DFT results

When the reaction HfCl4 → HfCl3* + Cl* at a full inhibitor layer of butyl(dimethylamino)dimethylsilane (bound by SiMe2(nBu)(NMe2) → SiC8H20N* + ½ H2; 1.3 per nm²), less one molecule per cell, on bare Cu(111) (1.48 nm² cell, gas at 10 Pa) is calculated with transition-state theory on optB88-vdW//r²SCAN+rVV10 (remark: not checked against measurements; with estimated vibrations), the Arrhenius activation energy of the reaction from the adsorbed state at 250 °C is 0.17 eV, the lg(k/s⁻¹) for the reaction starting from the adsorbed state, 250 °C is 11.5, the log10 of the rate constant of the reverse reaction in s⁻¹ at 250 °C is 11.6 and the log10 of the site-normalised forward rate (s⁻¹) at 250 °C, reverse step neglected is 4.1.
We ran transition-state theory on r²SCAN+rVV10 on (cyclopentadienyl)tris(dimethylamido)hafnium adsorbed on a full inhibitor layer of butyl(dimethylamino)dimethylsilane (bound by SiMe2(nBu)(NMe2) → SiC8H20N* + ½ H2; 2.0 per nm²) on bare W(110) (1.48 nm² cell, gas at 10 Pa) (remark: not checked against measurements; with estimated vibrations) and found that its log10 of the equilibrium fractional coverage by the intact molecule at 250 °C, ignoring reactions is -6.6.
When the elementary step SiH₄* → SiH₃* + H* on Br-covered Mo(110) with 6.2 preadsorbed Br atoms per nm² (1.12 nm² cell) is calculated with harmonic transition-state theory on rev-vdW-DF2 (remark: this method missed its lab check on clean surfaces' barriers), the log10 of the reactive sticking probability at 300 °C, assuming no blocking by the layer is 0.0.
We ran transition-state theory on optB88-vdW//r²SCAN+rVV10 on the reaction Si-H* + HfCl4 → Si-Cl* + HfHCl3 at a full inhibitor layer of butylphosphonic acid (bound by BuPO3H2 + H* → PC4H10O3* + H2; 5.1 per nm²) on Si(100)-(2×1), with one H on each dimer atom (1.18 nm² cell, gas at 10 Pa) (remark: not checked against measurements; no saddle was found; the products lie above the transition state; with estimated vibrations) and found that its log₁₀ of the net reaction rate per surface site (s⁻¹) at 150 °C, side reactions ignored is -23.5, its log₁₀ of the net reaction rate per surface site (s⁻¹) at 250 °C, side reactions ignored is -18.1 and its log₁₀ of the net reaction rate per surface site (s⁻¹) at 350 °C, side reactions ignored is -14.4.
We ran r²SCAN+rVV10 on the etch step (*C)3SiF + HF(g) → (*C)2SiF2 + *CH (HF breaking the Si-C back bond) on H-covered 4H-SiC(0001) with one adatom bound to each topmost Si (0.98 nm² cell) (remark: on the hexagonally stacked one of this polytype's two terraces) and found that its theoretical electronic gap of the starting thin slab model, counting surface states is 2.82 eV, its theoretical thin-slab bandgap (transition state, surface states included) is 2.79 eV and its theoretical E_gap (thin slab, incl. surface states, products adsorbed) is 2.78 eV.
We ran PBEsol + transition-state theory with r²SCAN vibrations on Si_Rh–V_Rh defect complex in Rh₂Si in No. 62 (remark: the same calculation in r2SCAN missed its lab check on diffusion in compounds) and found that its lg D of the migrating defect in the [001] direction (c axis), D in cm² s⁻¹, 300 °C is -12.2.
We ran vdW-DF2 on F2 adsorbed on Ru(0001), with a quarter layer of O in hcp hollows (2×2) (coverage 0.99 per nm², reacted: split into 2 × F (on Ru), 1 F-F bond opened) (remark: not checked against measurements) and found that its reactive chemisorption energy, gas-phase reference (negative = exothermic) is -6.06 eV.
We ran DD-r²SCAN on a silicon vacancy (VSi) in Si₂N₂O in No. 36 (net spin 1 μB at charge -1 and 0 μB at charge -2, in a metastable form at charge -2) (remark: one charge is never the lowest (negative U); such values missed their lab check) and found that its spectral width of the emission at T = 0 K (e⁻ capture, initial q = -1) is 0.74 eV and its emission linewidth at 0 K for hole capture by the -2 charge state is 0.72 eV.